Computed values

InP (F-43m) with 6.25% of the P atoms replaced by S (1.2×10²¹ cm⁻³), neutral dopants in a periodic supercell, lattice constants fixed at the undoped r2SCAN+rVV10 values, without SOC | r2SCAN (remark: not checked against measurements; the sampled k-points may miss some valleys) | EF − EC (undoped host with the same number of electrons in jellium) 1.031 eV
amorphous Si2N2O with one added Co atom, q = +1, cell-to-cell mean | HSE06 on r2SCAN geometries (remark: not checked against measurements; a learned potential made the glass; the guest binds to a flaw of the glass in some cells) | energy barrier to migrate 10 Å from the most stable site 1.61 eV
ZrO2:(La,Nb) in the polar Pca2₁ phase, on 3.12% and 3.12% of cation sites respectively, no applied stress, one SQS realization with cell contents Zr30LaNbO64 | r2SCAN+rVV10 | cell volume per cation 34.21 Å^3 | average anion off-centring along the polar direction, relative to the fluorite sites 0.284 Å
a free-standing (11-20) film of 10 cation layers cut from wurtzite (P63mc) GaN, with 3 HF taken up on each face per 29 Å² cell | r2SCAN+rVV10 (remark: not checked against measurements; some molecules are loosely bound and turn easily; sensitive to the arrangement of H) | mean bond length of F bound to 1 cation (at the face with the lower vacuum level) 1.82 Å | mean Bader charge of F bound to 1 cation (at the face with the lower vacuum level) -0.77 e | mean bond distance of NH bridging 3 cations on the side with the lower vacuum level 1.96 Å | average Bader charge of NH bonded to 3 cations on the surface with the lower vacuum level -1.02 e | mean bond distance of NH2 bridging 2 cations on the side with the lower vacuum level 1.99 Å | average Bader charge of NH2 bonded to 2 cations on the surface with the lower vacuum level -0.44 e
substitutional N on the O site in amorphous In-Zn-O (In:Zn = 5:1), O site originally coordinated by four In atoms at 2.08, 2.13, 2.17 and 2.27 Å | HSE06 (remark: a learned potential made the glass; not checked against measurements, and a related check on crystals missed; one site in one model) | trap level Et − Ev (+1/-1) 1.20 eV
α-Al2O3 [R-3c], C on Al's site next to C on Al's site, charge +2, Ci symmetry, local vibrational mode: the 2nd highest of 6, shared by the defect's C and C | r2SCAN (remark: its lab check passed, but had no case like this) | harm. freq. 1490 cm⁻¹ | harmonic frequency with both ¹²C atoms of the defect replaced by ¹³C 1448 cm⁻¹
Ru5 cluster adsorbed on clean alpha-MoO3(010), most stable configuration found, no reaction with the surface | PBEsol (remark: the same calculation in r2SCAN+rVV10 missed its lab check; may include a change of the surface itself) | binding energy per atom relative to isolated adatoms (positive = bound) 0.89 eV | formation energy per atom with respect to bulk metal 2.11 eV | binding energy per atom relative to free atoms (positive = bound) 5.66 eV | splitting energy into 3-atom + 2-atom adsorbed clusters 0.52 eV
atomic bromine on the bare TiN(100) surface, areal density of adsorbates: 0.86 nm⁻² | vdW-DF2 | length of the shortest adsorbate-to-surface Br-Ti bond 2.58 Å
polar orthorhombic (Pca21) HfO2 with Ti on 6.25% of the cation sites, clamped to the polar phase's (001) plane at -2% biaxial strain, in its own lowest orientation, one quasi-random Hf30Ti2O64 cell | HSE06 on r2SCAN+rVV10 geometries (remark: not checked against measurements) | ΔE_HOMO relative to the polar Pca2_1 film, aligned at the anions -0.08 eV | conduction band edge relative to that of the polar Pca21 film, with levels aligned at the anions -0.09 eV
5L-MoS2 in the AbA-BcB-AbA-BcB-AbA configuration, stacking notation starts at the bottom, capitals mark anions | r2SCAN+rVV10 (remark: not checked against measurements) | zone-center VBM energy with the top-side vacuum level set to zero -5.486 eV | VBM weight on layer 1 from the bottom 6 % | VBM weight on layer 2 from the bottom 27 % | VBM weight on layer 3 from the bottom 35 % | VBM weight on layer 4 from the bottom 27 % | VBM weight on layer 5 from the bottom 6 %
the aqueous cleavage of the Ge-O bond of Ge(GeH3)3-OH (a cluster model of germanium) by H2O2 (keeping its O-O bond), 3 further explicit waters, etchant at 1 mol/L, associative path | LC-ωPBE-D3(BJ)/SMD//B3LYP-D4 (remark: this method missed its lab check; the change with temperature is unreliable) | log10(k_Eyring/s⁻¹) per bond at 80 °C with 1 mol/L etchant -4.6
otherwise Cl-covered Ge(001)-2×1, reaction GaCl3(g) → GaCl2* + Cl* (dissociative adsorption) at the two atoms of one dimer (bare Ge and bare Ge), 2.56 nm² cell | r2SCAN+rVV10 | Ga–Ge distance for the bond formed in the reaction, in the product 2.43 Å | Cl–Ge distance for the bond formed in the reaction, in the product 2.16 Å
rupture of the silicon–oxygen bond of the low-k organosilicate model compound Si(OSiH3)(CH3)2-OSiH3 by H3PO4 in an aqueous medium, reactants plus 3 explicit H2O, etchant conc. 1 M, direct non-adduct route | ωB97M-V/C-PCM//B3LYP-D4 (remark: this method missed its lab check) | ΔG of the reactant complex vs. separated reactants (25 °C) 37.3 kJ mol⁻¹ | transition-state free energy relative to infinitely separated reactants at 25 °C (new Si–O bond forms as old Si–O bond breaks, with 4 H transfers) 99.8 kJ mol⁻¹ | G(product complex) − G(separated reactants) at 25 °C 19.9 kJ mol⁻¹
wz-AlN:Mg,Ta with 8.33% Mg and 4.17% Ta as percentages of all cation sites, zero stress, one Al42Mg4Ta2N48 SQS supercell, coherent switching path through the planar layered-hexagonal structure | r2SCAN+rVV10 (remark: not checked against measurements) | energy barrier to polarisation reversal, ΔEb 174.4 meV per formula unit | ΔE between final and initial polarization states, E_final − E_initial, with dopants kept on their original sites 3.5 meV per formula unit | half of the polarisation reversal 2P_s along the c-axis 130.1 μC/cm2
CH(a) + O(a) → OH(a) + C(a) step at the molybdenum (111) surface | rev-vdW-DF2 | C-H bond length in the transition state (breaking bond) 1.40 Å | length of the forming H-O bond in the transition state 1.28 Å | transition-state imaginary-mode wavenumber with immobile slab atoms, sign dropped 1444 cm⁻¹ | q_ads(TS), net Bader charge -1.92 e | ZPE correction to the forward barrier -0.10 eV
amorphous indium gallium zinc oxide with an atomic ratio of In:Ga:Zn = 2:1:1, O atom (bonded to 1 In and 2 Ga; 3.41 Å from the defect) at an O vacancy holding two H (charge 0; as two H on metals; the missing O was bonded to 2 Ga and 1 Zn; nearest metals Ga at 1.9 Å, Zn at 1.9 Å, Ga at 2.2 Å, Ga at 2.8 Å and In at 3.6 Å) | HSE06 on r2SCAN geometries (remark: such values missed their lab check; a learned potential made the glass; includes a lasting rearrangement of the glass) | ¹⁷O QCC (C_Q) 5.58 MHz
isolated system of one neutral strontium atom and one neutral molybdenum atom, pair energy minus the sum of the isolated-atom energies, lowest state found | scalar-relativistic LDA (remark: not checked against measurements) | two-body interaction energy at 0.8 Å separation 487.0 eV | two-body interaction energy at 0.9 Å separation 307.0 eV | two-body interaction energy at 1 Å separation 194.6 eV | two-body interaction energy at 1.1 Å separation 123.6 eV | two-body interaction energy at 1.2 Å separation 79.22 eV | two-body interaction energy at 1.3 Å separation 51.15 eV
adsorbate-free W(110) surface, ordered monolayer of the alkyne C20H38 (R-C≡CH → RCC* + ½ H2, R = octadecyl), 4.72 molecules/nm², 1 per cell | rev-vdW-DF2 | number of gauche defects in the tails 0 per cell | ⟨N_bonds⟩ (molecule–surface) 6 per molecule | mean C_ads–W_surf bond length 2.23 Å
gaseous SiCl2I, name: dichloroiodosilyl radical | binary-encounter-Bethe (BEB) theory on Hartree-Fock orbitals with an ωB97M-V threshold (remark: not checked against measurements) | electron-impact total ionization cross section (TICS) at 10 eV 0.192 Å² | electron-impact total ionization cross section (TICS) at 12 eV 0.836 Å² | electron-impact total ionization cross section (TICS) at 15 eV 2.65 Å² | electron-impact total ionization cross section (TICS) at 20 eV 6.22 Å² | electron-impact total ionization cross section (TICS) at 30 eV 10.6 Å² | electron-impact total ionization cross section (TICS) at 50 eV 13.6 Å²
PtBi2 [Pbca], r2SCAN structure, axes a < b < c | HSE06 (remark: without dispersion, so weakly bound layers or chains may lie too far apart) | product of bulk resistivity and electron mean free path for current along a, with constant mean free path 46.0 ×10⁻¹⁶ Ω m² | b-axis ρ₀λ figure of merit in the constant-mean-free-path approximation 42.8 ×10⁻¹⁶ Ω m² | ρ₀λ product along c (constant mean free path approximation) 39.0 ×10⁻¹⁶ Ω m² | constant-mean-free-path ρλ (harmonic mean over the three principal axes) 42.4 ×10⁻¹⁶ Ω m²
TiC (titanium carbide) [Fm-3m, cubic], Au atom occupying a Ti lattice site (AuTi) | optB86b-vdW on r2SCAN geometries (remark: not checked against measurements) | solution energy of Au relative to bulk Au and bulk Ti 6.99 eV
Si0.5Ge0.5(100)-(2×1), with one H on each dimer atom, etch step (*Ge)(*Si)SiH2 + H(g) → (*Si)SiH3 + *Ge• (H• breaking the Si-Ge back bond, from the Si side; once the site has reacted with 1 H2), at a site where one Si atom starts bonded to H at 1.49, H at 1.49, Si at 2.35, Ge at 2.39 Å, 1.22 nm² cell | r2SCAN+rVV10 (remark: this method missed its lab check on barriers; no saddle was found; one random arrangement of the alloy; semilocal DFT tends to lower or remove radicals' barriers) | activation barrier from the start of the path 0.00 eV
substitutional fluorine impurity (F_O) in amorphous In-Ga-Zn-O of composition In:Ga:Zn = 1:1:2, O site with bond lengths of 1.97, 2.07 Å (O–Zn) and 2.13, 2.29 Å (O–In) before defect formation, εF at the CBM, μ = ½E(F2) and ½E(O2) | DD-PBE0 (remark: a learned potential made the glass; not checked against measurements; one site in one model) | defect formation energy, q = +1 -0.51 eV
CoSi2 (cobalt silicide) [Fm-3m, cubic], freestanding NW (wire axis ∥ [110], D = 1.32 nm), 41 atoms/cell, cell formula Co14Si27, 300 K, I ∥ wire axis | r2SCAN (remark: not checked against measurements; magnetic here, unlike the bulk, perhaps spuriously; functionals differ widely on its moments; its moments gain little, and may vanish with more k-points; another spin state competes) | G_ball (ΔEF = -0.2 eV) 10.7 G₀ | G_ball (ΔEF = -0.1 eV) 10.7 G₀ | G_ball (ΔEF = +0.1 eV) 10.0 G₀ | G_ball (ΔEF = +0.2 eV) 10.9 G₀
AlCl2(ads) → AlCl(ads) + Cl(ads) on the Cu(111) surface | harmonic transition-state theory on optB88-vdW//rev-vdW-DF2 (remark: the same calculation in rev-vdW-DF2 missed its lab check on barriers) | log10 of the forward rate constant in s⁻¹ at 200 °C 8.9 | log10 of the forward rate constant in s⁻¹ at 300 °C 9.5 | log10 of the forward rate constant in s⁻¹ at 400 °C 10.0 | log10 kb (s⁻¹ per site, unit coverages) at 300 °C 12.0
WCl3 adsorbed on the Si-terminated (112) surface of tetragonal WSi2 | detailed balance with unit sticking on optB88-vdW//rev-vdW-DF2 (remark: the same calculation in rev-vdW-DF2 missed its lab check on binding energies) | desorption rate constant at 200 °C, log10(k/s⁻¹) -35.7 | desorption rate constant at 300 °C, log10(k/s⁻¹) -26.3 | desorption rate constant at 400 °C, log10(k/s⁻¹) -19.8
cubic Y2O3 [Ia-3], Nb on Y's site, on the 8a site with 6 O neighbours at a mean 2.28 Å, with the pure elements as reservoirs | r2SCAN with HSE06 band edges (remark: not checked against measurements) | defect formation enthalpy with the Fermi energy at midgap 1.90 eV | ground-state defect charge for EF − EV = Eg/2 2 e
a-In-Ga-O (cation ratio In:Ga = 2:1), O atom (neighbours In at 2.14 Å (which has 7 O), In at 2.15 Å (5 O), In at 2.21 Å (6 O), In at 2.41 Å (6 O); 2.91 Å from the defect) at an O vacancy holding two H (charge 0; as two H on metals; the missing O was bonded to 4 In; nearest metals In at 2.1 Å, In at 2.2 Å, In at 2.6 Å, In at 2.6 Å and In at 3.5 Å) | HSE06 ΔSCF on r2SCAN geometries (remark: not checked against measurements; a learned potential made the glass) | XPS chemical shift ΔEb of the O 1s level relative to its mean in the defect-free film -0.29 eV
interstitial hydrogen in amorphous indium zinc oxide (In:Zn = 1:5), S4 (150-atom structural model) | HSE06 + transition-state theory with r2SCAN prefactors (remark: a learned potential made the glass; the activation energy is too high, to judge by measurements) | diffusion activation energy of the defect (charge state +1, 100–400 °C) 0.97 eV | log₁₀(D₀ / cm² s⁻¹) for charge state +1, 100–400 °C -3.1
hydroxylated (0001) surface of α-quartz SiO2 (geminal silanols, 9.7 OH/nm²), ordered monolayer of the silanetriol C12H28O3Si (O-H* + R-Si(OH)3 → O-Si(OH)2R* + H2O, R = dodecyl) | optB88-vdW on rev-vdW-DF2 geometries (remark: this kind of calculation missed its lab check; the silanes aren't cross-linked; at one density or more, includes a rearrangement of the surface) | coverage Γ with the lowest energy per adsorbed molecule (3.25 or 4.87) 4.87 molecules/nm²
reactant complex of the gas-phase reaction CoCp(CO) + B(OH)(OSiH3)2 → CoH(OB(OSiH3)2)Cp(CO), triplet; second reactant: a molecular model of boron's hydroxyl; surface modeled: silica | PBE0-D3(BJ)//ωB97X-D3(BJ) (remark: not checked against measurements) | H(298 K) − ΣH(free reactants, 298 K) -38.1 kJ mol⁻¹
a free-standing (100) film of 3 cation layers cut from tetragonal (P42/nmc) HfO2, indexed on a 3.6 × 3.6 × 5.2 Å cell, bare | r2SCAN+rVV10 (remark: not checked against measurements) | energy of the parent bulk crystal relative to the bulk monoclinic (P21/c) phase 127.8 meV per cation